DFT results

At the SCAN level, AlTi4Si3 [I4/mmm] shows a density of states within about 0.2 eV of the Fermi level of 0.501 states/eV per atom.